DFT results

formula  symmetry  functional  average Bader volume of Ti [Å^3]  average Bader volume of Co [Å^3]  average Bader volume of Ge [Å^3]
CoGeTi  P-62m  DFT-r2SCAN  10.1  13.4  17.5